Calculated properties

Compound; Space group; System; Method; Remark; Result; experiment
hexagonal GeMnFe3O7; #173; -; PBE+U; -; formation energy -1.76 eV per atom; -
tetragonal ordered GaP0.5As0.5; #115; under biaxial strain of -0.5% in the (100) plane; GW (G0W0 from PBE); -; calculated smallest direct gap 1.782 eV; GaP0.5As0.5 (alloy, F-43m): smallest direct gap 2.04 eV (polycrystal, 1e+17 carriers per cm³, 300 K, electroreflectance)
Fe3GaO6; R3; -; MACE-MPA-0 (machine-learned potential); -; volume 10.6 Å³ per atom; -
β-gold monoselenide; -; initial structure: C2/m, variant 1; PBE+D3(BJ); -; shortest distance from Au to another atom 2.480 Å; -
orthorhombic Al4PAs2Sb; #25; [100] axis strained by +2.4%, remaining dimensions unchanged; HSE06@PBE; -; calculated band gap 1.43 eV; -
YSc2N3; I4/mmm; -; GGA-PBEsol; doubtful: two programs disagree under PBEsol; lowest optical phonon at the zone centre (negative if imaginary) 88.46 cm⁻¹; -
tetragonal Pd2LaGe2; #139; cell parameters taken from CaPd2Ge2; GGA-PBEsol; -; "density of states within about 0.2 eV of the Fermi level 0.556 states/eV per atom; Drude plasma energy (mean over directions) 5.086 eV; Drude plasma energy (in the basal plane) 4.375 eV; Drude plasma energy (along c) 6.270 eV; resistivity times mean free path, ρλ (mean over directions) 11.66 10⁻¹⁶ Ω m²; resistivity times mean free path, ρλ (in the basal plane) 14.43 10⁻¹⁶ Ω m²"; -
HfSeTe; P2/m; -2.4% uniaxial strain along [100]; PBE+D3(BJ); -; "energy relative to the unstrained cell 2.242 meV/atom; uniaxial stress, positive in tension -1.177 GPa"; -
tetragonal ZrSiSe4; #115; at 4 gigapascals; PET-OMat-S (machine-learned potential); -; volume 22.1 Å³ per atom; -
monoclinic PbSi3C2Ge2; #8; -; LAK; doubtful: it includes the strain energy of another functional's geometry; formation energy 0.44 eV per atom; -
triclinic Pt2AlCuF12; #2; -; GGA-PBEsol; -; volume 12.4 Å³ per atom; -
monoclinic SnSi2O6; #5; -; mBJ; -; calculated band gap 5.47 eV; -
trigonal SnSi5; #156; -; GGA-PBE; without LO-TO splitting; highest zone-center phonon 477 cm⁻¹; -
rhombohedral Ni2CoSO6; #146; -; SevenNet-l3i5 (machine-learned potential); -; bulk modulus 110 GPa; -
hexagonal AlGaIn2Se6; #187; -; GGA-PBEsol; doubtful; "elastic constant C44 29.49 GPa; Poisson's ratio (Hill average) 0.364; longitudinal speed of sound in a polycrystal 4.073 km/s; transverse speed of sound in a polycrystal 1.883 km/s; elastic Debye temperature 217.9 K"; -
tetragonal ordered Hf0.5Zr0.5O2; #115; (001) biaxial strain, ε∥ = +2%, ε⊥ = 0; WC; -; "energy relative to the unstrained cell 16.46 meV/atom; mean in-plane stress, positive in tension 11.47 GPa"; -